Simulation summary

1. Cu₄Zr₂Se₃S₃ (No. 8): MN15 theoretical lowest direct band-gap energy E_dir 2.999 eV
2. NaAuC₂ (No. 187): AFQMC cohesion energy 4.671 eV per atom
3. Y₃RuZn₂ (No. 123): r2SCAN cell volume per atom 21.6 Å3/atom
4. CaMg₂ZnBi₂N₆ (No. 1): r2SCAN cell volume per atom 15.1 Å3/atom
5. In₄Al₃PAs₆ (No. 160): r2SCAN softest optical mode frequency at q = 0 (negative if unstable) 30.25 1/cm
6. ZrNb₂W (No. 123): PET-OMat-S (machine-learned potential) ΔH_f 0.05 eV per atom
7. Hf₄SiC₂As (No. 187): vdW-DF2 DOS near E_F (about ±0.2 eV) 0.412 states/eV per atom
8. Na₂KPdCl₅F (No. 8): r2SCAN cell volume per atom 23.9 Å3/atom
9. ZrMn4Cu (F-43m): PBEsol DOS near E_F (about ±0.4 eV) 1.259 states/eV per atom, G_VRH 79.56 GPa, polycrystalline Young's modulus (Hill) 213.3 GPa, C11 322.1 GPa, C12 173.7 GPa, C44 83.35 GPa
10. ZrAuGa (No. 186): PBEsol cell volume per atom 18.1 Å3/atom
11. InSn (No. 123), +2% uniaxial strain along [100]: HSE06 DOS near E_F (about ±0.2 eV) 0.440 states/eV per atom, mean Fermi speed 12.20 10⁵ m/s
12. AgSc₂AsSe₂ (No. 119): r2SCAN m_e* 1.16 m₀
13. Au₂Cu₂In (No. 12): HSE06 cell volume per atom 16.1 Å3/atom
14. CuHg₂InTe₄ (No. 8), +3.6% biaxial strain in the (010) plane: MACE-MPA-0 (machine-learned potential) ΔE vs. the undeformed cell 16.32 meV per atom, mean biaxial stress (tension positive) 2.094 GPa
15. AgSnGaF6 (P3), +1.5% biaxial strain in the (0001) plane: SevenNet-l3i5 (machine-learned potential) cell volume per atom 15.6 Å3/atom
16. Sr₂Cd₃O₅ (No. 71), on the lattice of Sr2Zn3O5: HISS (remark: doubtful) theoretical lowest direct band-gap energy E_dir 1.631 eV